Within r²SCAN, Sc4AuC3 [P63/mmc] is found to have a Bader volume averaged over Sc sites of 9.9 Å³, a Bader volume averaged over Au sites of 27.4 Å³ and a Bader volume averaged over C sites of 17.3 Å³.